model 4 of SiO2 on polar 4H-SiC surfaces, C atom (bonded to 3 C at 1.63 to 1.64 Å and 1 Cl at 1.79 Å; bonded to the added Cl; 0.9 Å into the 4H-SiC from the interface at the Si face (0001) of 4H-SiC) at a C dangling bond (backed by three C, a C on a Si site of the top layer) with added Cl (charge 0; at the interface at the Si face (0001) of 4H-SiC) in a stack | PBEsol ΔSCF on HSE06 geometries (remark: atoms' shifts narrowly missed their lab check; one small model of the interface) | EB(C 1s, with defect) − EB(C 1s, same atom without defect) 1.29 eV | C 1s core-level shift in the initial-state approximation, with respect to the same atom in the absence of the defect 1.52 eV | ΔEB^final(C 1s), screening term only, vs. the same atom without the defect -0.23 eV
p(2×2)-O/Ir(111) (0.25 ML, fcc hollow), C atom (bonded to H and 2 C, and to O of the surface) of intact adsorbed aniline, coverage 0.98 × 10¹⁴ cm⁻² | PBEsol ΔSCF on r²SCAN+rVV10 geometries (remark: not checked against measurements; a bond of the surface opens) | C 1s XPS chemical shift, vacuum-referenced by adding the adsorbate-free surface's work function, with respect to C bound to H and 2 C in gas-phase aniline (1.39 and 1.39 Å from its heavy neighbours) 1.31 eV
monoclinic HfO2(-111) hydroxylated to 2.3 bridged and 2.3 terminal OH groups/nm², C atom (in C4H11HfN2; bonded to 2 H, N and Hf) of the adsorbed product of the step O-Hf(NMe2)3* → O-Hf(NMe2)(NMeCH2)* + HNMe2 (earlier: Hf(NMe2)4 binds at O-H and loses NMe2 as HNMe2), coverage 0.76 × 10¹⁴ cm⁻² | r²SCAN ΔSCF on r²SCAN+rVV10 geometries (remark: not checked against measurements; the product may have lower forms) | C 1s core-level shift with respect to C bound to 3 H and N in gas-phase Hf(NMe2)4 -2.40 eV | ΔBE_initial(C 1s) relative to C bound to 3 H and N in gas-phase TDMAHf -0.64 eV | C 1s BE shift, final-state part (ref. C bonded to 3 H and N in TDMAH gas) -1.76 eV
bare (001) surface of C54-TiSi2, C atom (bonded to H and 2 C, and to Ti of the surface) of intact adsorbed MgCp2, coverage 0.64 × 10¹⁴ cm⁻² | PBEsol ΔSCF on r²SCAN+rVV10 geometries (remark: not checked against measurements; the thin slab distorts; the surface is metastable, as it has a lower form; partly dissociated, with a bond stretched by over 18%) | core-level C 1s binding-energy shift (relative to C bonded to H, 2 C and Mg in gaseous MgCp2, after adding the adsorbate-free surface's work function) -2.06 eV
OH-terminated amorphous SiO2 (4.1 OH nm⁻²), C atom (in a molecule with no bond to the surface; bonded to H, N and C; one of 2 alike) of intact adsorbed pyrrole, coverage 0.69 × 10¹⁴ cm⁻² | r²SCAN ΔSCF on r²SCAN+rVV10 geometries (remark: not checked against measurements; one small patch, and a learned potential made the glass; the surface is metastable, as it has a lower form) | core-level C 1s binding-energy shift (relative to C bonded to H, N and C in gaseous pyrrole) 0.09 eV | initial-state part of the C 1s shift (relative to C bonded to H, N and C in gaseous pyrrole) 0.86 eV | final-state (screening) part of the C 1s shift (relative to C bonded to H, N and C in gaseous pyrrole) -0.77 eV
alpha-Al2O3 (R-3c), C on O's site next to interstitial H, charge +1, atom: C with 1 H at 1.08 Å, 1 O at 1.71 Å and 4 Al at 1.99 to 2.22 Å, part of the defect | HSE06 ΔSCF on r²SCAN geometries (remark: such values missed their lab check) | C 1s XPS chemical shift vs. C on the Al site (q = +1) -7.35 eV
clean Mo(110), C atom (bonded to 3 H and N; one of 2 alike) of intact adsorbed 1,3-dimethylimidazol-2-ylidene, coverage 0.89 × 10¹⁴ cm⁻² | r²SCAN ΔSCF on r²SCAN+rVV10 geometries (remark: not checked against measurements) | core-level C 1s binding-energy shift (relative to C bonded to 3 H and N in gaseous IMe, after adding the adsorbate-free surface's work function) -1.02 eV | initial-state part of the C 1s shift (relative to C bonded to 3 H and N in gaseous IMe, after adding the adsorbate-free surface's work function) 1.41 eV | final-state (screening) part of the C 1s shift (relative to C bonded to 3 H and N in gaseous IMe, after adding the adsorbate-free surface's work function) -2.43 eV
bare, unpassivated (110) RuAl, C atom (in CH3; bonded to 3 H, and to 2 Ru of the surface) of reacted AlMe2(OiPr) (split into C4H10AlO (on Al and Ru) and CH3 (on Ru)), coverage 1.00 × 10¹⁴ cm⁻² | r²SCAN ΔSCF on r²SCAN+rVV10 geometries (remark: not checked against measurements; other products may be lower) | C 1s binding energy shift relative to C bonded to 3 H and Al in gas-phase dimethylaluminum isopropoxide, after adding the work function of the adsorbate-free surface -0.89 eV | initial-state part of the C 1s shift (relative to C bonded to 3 H and Al in gaseous AlMe2(OiPr), after adding the adsorbate-free surface's work function) 2.30 eV | final-state (screening) part of the C 1s shift (relative to C bonded to 3 H and Al in gaseous AlMe2(OiPr), after adding the adsorbate-free surface's work function) -3.19 eV
diamond cubic silicon, C_i-N_Si, charge +1, atom: C with 4 Si at 1.86 to 2.04 Å, part of the defect | HSE06 ΔSCF on r²SCAN geometries (remark: such values missed their lab check; one k-point can split like atoms by about 0.3 eV) | C 1s XPS chemical shift vs. C on the Si site (q = 0) 0.35 eV
adsorbate-free CoSi2(111) cut to expose an intact Si-Co-Si sandwich layer, C atom (bonded to H and 2 C; one of 5 alike) of intact adsorbed aniline, coverage 0.91 × 10¹⁴ cm⁻² | PBEsol ΔSCF on r²SCAN+rVV10 geometries (remark: not checked against measurements) | C 1s XPS chemical shift, vacuum-referenced by adding the adsorbate-free surface's work function, with respect to C bound to H and 2 C in gas-phase aniline (1.39 and 1.39 Å from its heavy neighbours) -0.43 eV
clean Cu(111), C atom (bonded to 2 H and 2 C) of intact adsorbed CpH, coverage 1.14 × 10¹⁴ cm⁻² | r²SCAN ΔSCF on r²SCAN+rVV10 geometries (remark: not checked against measurements) | core-level C 1s binding-energy shift (relative to C bonded to 2 H and 2 C in gaseous CpH, after adding the adsorbate-free surface's work function) -1.11 eV | initial-state part of the C 1s shift (relative to C bonded to 2 H and 2 C in gaseous CpH, after adding the adsorbate-free surface's work function) 1.62 eV | final-state (screening) part of the C 1s shift (relative to C bonded to 2 H and 2 C in gaseous CpH, after adding the adsorbate-free surface's work function) -2.73 eV
TiN(111) covered by 2/3 ML O + 1/3 ML OH, both on the N sites that continue the bulk lattice, C atom (in CH3O3S, which has no bond to the surface; bonded to 3 H and S) of reacted MeSO3H (split into CH3O3S (with no bond to the surface) and H (on O)), coverage 1.08 × 10¹⁴ cm⁻² | PBEsol ΔSCF on r²SCAN+rVV10 geometries (remark: not checked against measurements; an idealized termination; other products may be lower; the hole is probably overscreened in this small cell; a charge-transfer final state, so the main line may lie higher) | core-level C 1s binding-energy shift (relative to C bonded to 3 H and S in gaseous MeSO3H, after adding the adsorbate-free surface's work function) -2.12 eV
hydroxylated hexagonal La2O3(0001) (10.0 OH/nm²), C atom (in C9H17N2Zr; bonded to H, 2 C and Zr; one of 5 alike) of the adsorbed product of the step O-H* + ZrCp(NMe2)3 → O-Zr(C5H5)(NMe2)2* + HNMe2, coverage 0.83 × 10¹⁴ cm⁻² | r²SCAN ΔSCF on r²SCAN+rVV10 geometries (remark: not checked against measurements; one of several forms of this termination; the surface is metastable, as it has a lower form; the product may have lower forms; a little less sure, as it converged slowly) | core-level C 1s binding-energy shift (relative to C bonded to H, 2 C and Zr in gaseous ZrCp(NMe2)3) -1.41 eV | final-state (screening) part of the C 1s shift (relative to C bonded to H, 2 C and Zr in gaseous ZrCp(NMe2)3) -0.79 eV
Ru(0001)-(2×2) with 0.25 ML of O in hcp sites, C atom (in C8H10O2Ru; bonded to O and Ru, and to 3 Ru of the surface; one of 2 alike) of the adsorbed product of the step Ru(dmbd)(CO)3 → Ru(dmbd)(CO)2* + CO* (dmbd = 2,3-dimethylbutadiene), coverage 0.99 × 10¹⁴ cm⁻² | r²SCAN ΔSCF on r²SCAN+rVV10 geometries (remark: not checked against measurements; the product may have lower forms) | C 1s core-level shift (work function of the adsorbate-free surface added) with respect to C bound to O and Ru in gaseous Ru(dmbd)(CO)3 -2.45 eV | initial-state part of the C 1s shift (relative to C bonded to O and Ru in gaseous Ru(dmbd)(CO)3, after adding the adsorbate-free surface's work function) 0.72 eV | final-state (screening) part of the C 1s shift (relative to C bonded to O and Ru in gaseous Ru(dmbd)(CO)3, after adding the adsorbate-free surface's work function) -3.17 eV
AlN(10-10), with one NH2 on each top Al and one H on each top N, C atom (in C2H7AlN; bonded to 3 H and C) of the adsorbed product of the step N-AlEt2* + NH3 → N-AlEt(NH2)* + C2H6 (earlier: AlEt3 monomer binds at N-H and loses Et as C2H6), coverage 1.08 per nm² | HSE06 ΔSCF on r²SCAN+rVV10 geometries (remark: not checked against measurements; the product may have lower forms) | C 1s BE shift from gas-phase Et3Al (reference atom: C bonded to 3 H and C) -1.17 eV
clean W(110), C atom (in CO; bonded to O, and to 2 W of the surface) of reacted CoCp(CO)2 (split into C6H5CoO (on W) and CO (on W)), coverage 0.88 × 10¹⁴ cm⁻² | PBEsol ΔSCF on r²SCAN+rVV10 geometries (remark: not checked against measurements; other products may be lower) | C 1s core-level shift relative to C bonded to O and Co in gas-phase CoCp(CO)2, after adding the work function of the adsorbate-free surface -2.67 eV
clean NiSi(010) surface (indexed in Pnma with b as the shortest axis), C atom (in C8H13Pt; bonded to H, 2 C and Pt; one of 4 alike) of reacted Pt(MeCp)Me3 (split into C8H13Pt (on Si) and CH3 (on Si)), coverage 0.89 × 10¹⁴ cm⁻² | PBEsol ΔSCF on r²SCAN+rVV10 geometries (remark: not checked against measurements; the thin slab distorts; the surface is metastable, as it has a lower form; other products may be lower; the hole is probably overscreened in this small cell; a charge-transfer final state, so the main line may lie higher) | core-level C 1s binding-energy shift (relative to C bonded to H, 2 C and Pt in gaseous Pt(MeCp)Me3, 1.43, 1.43 and 2.33 Å from its heavy neighbours, after adding the adsorbate-free surface's work function) -0.63 eV
4H-silicon carbide (P6_3mc, hexagonal), V_Si-B_C, 4H polytype, charge -3, on the Si site with 4 C at 1.88 to 1.89 Å and the C site with 4 Si at 1.88 to 1.90 Å, atom: C with 3 Si at 1.78 to 1.80 Å, 2.0 Å from the defect | HSE06 ΔSCF on r²SCAN geometries (remark: such values missed their lab check) | C 1s XPS chemical shift vs. the equivalent site in the defect-free crystal -2.91 eV | C 1s XPS chemical shift vs. the mean of all carbon sites in the defect-free crystal -2.94 eV
bare, unpassivated (110) NiAl, C atom (bonded to H and 2 C, and to Ni of the surface) of intact adsorbed MgCp2, coverage 1.08 × 10¹⁴ cm⁻² | RPBE ΔSCF on r²SCAN+rVV10 geometries (remark: not checked against measurements; partly dissociated, with a bond stretched by over 18%) | core-level C 1s binding-energy shift (relative to C bonded to H, 2 C and Mg in gaseous MgCp2, after adding the adsorbate-free surface's work function) -1.24 eV
Ge(100)-(2×1), with one H on each dimer atom, C atom (in C9H24HfN3; bonded to 3 H and C; one of 3 alike) of the adsorbed product of the step Ge-H* + Hf(NEtMe)4 → Ge-Hf(NEtMe)3* + HNEtMe, coverage 0.78 per nm² | r²SCAN ΔSCF on r²SCAN+rVV10 geometries (remark: not checked against measurements; the product may have lower forms) | C 1s core-level shift (CLS) relative to the C atom with 3 H and one C as nearest neighbors in the free Hf(NEtMe)4 molecule -0.15 eV | initial-state part of the C 1s shift (relative to C bonded to 3 H and C in gaseous Hf(NEtMe)4) 0.83 eV | final-state (screening) part of the C 1s shift (relative to C bonded to 3 H and C in gaseous Hf(NEtMe)4) -0.98 eV
H-terminated Si0.5Ge0.5(100)-(2×1) (one H per dimer atom), C atom (in C12H15Ru; bonded to H, 2 C and Ru; one of 7 alike) of reacted (benzene)(1,3-cyclohexadiene)ruthenium (turned into C12H15Ru (with H from the slab, on Si)), coverage 0.82 × 10¹⁴ cm⁻² | r²SCAN ΔSCF on r²SCAN+rVV10 geometries (remark: not checked against measurements; one random arrangement of the alloy; other products may be lower) | core-level C 1s binding-energy shift (relative to C bonded to H, 2 C and Ru in gaseous Ru(C6H6)(chd), 1.42, 1.43 and 2.13 Å from its heavy neighbours) -0.34 eV | initial-state part of the C 1s shift (relative to C bonded to H, 2 C and Ru in gaseous Ru(C6H6)(chd), 1.42, 1.43 and 2.13 Å from its heavy neighbours) 1.31 eV | final-state (screening) part of the C 1s shift (relative to C bonded to H, 2 C and Ru in gaseous Ru(C6H6)(chd), 1.42, 1.43 and 2.13 Å from its heavy neighbours) -1.65 eV
amorphous Si3N4 with 4.3 NH2 and 4.3 NH per nm², C atom (in C4F5; bonded to 2 F and C) of reacted hexafluorobutadiene (split into C4F5 (on N) and F (on Si)), coverage 0.86 per nm² | r²SCAN ΔSCF on r²SCAN+rVV10 geometries (remark: not checked against measurements; one small patch, and a learned potential made the glass; the surface is metastable, as it has a lower form; other products may be lower; less sure, as electrons probably drifted into a level that the hole pulls down) | C 1s XPS chemical shift referenced to the C atom bonded to C and 2 F in the free C4F6 molecule -2.49 eV | C 1s final-state shift vs. C with 2 F and one C as nearest neighbors in C4F6 vapor -1.15 eV
GaAs(110) slab with each top Ga terminated by a single OH and each top As by a single H, C atom (in C6H18HfN3; bonded to 3 H and N; one of 6 alike) of the adsorbed product of the step O-H* + Hf(NMe2)4 → O-Hf(NMe2)3* + HNMe2, coverage 0.74 × 10¹⁴ cm⁻² | r²SCAN ΔSCF on r²SCAN+rVV10 geometries (remark: not checked against measurements; the surface is metastable, as it has a lower form; the product may have lower forms) | C 1s core-level shift with respect to C bound to 3 H and N in gas-phase Hf(NMe2)4 -0.88 eV | ΔBE_initial(C 1s) relative to C bound to 3 H and N in gas-phase TDMAHf 0.22 eV | C 1s BE shift, final-state part (ref. C bonded to 3 H and N in TDMAH gas) -1.10 eV
bare, unpassivated (100) MgO, C atom (bonded to 3 H and Ga; one of 3 alike) of intact adsorbed GaMe3, coverage 0.71 × 10¹⁴ cm⁻² | r²SCAN ΔSCF on r²SCAN+rVV10 geometries (remark: not checked against measurements) | ΔEB(C 1s) relative to gas-phase TMGa (C bound to 3 H and Ga) -1.49 eV | initial-state part of the C 1s shift (relative to C bonded to 3 H and Ga in gaseous GaMe3) -0.45 eV | final-state (screening) part of the C 1s shift (relative to C bonded to 3 H and Ga in gaseous GaMe3) -1.04 eV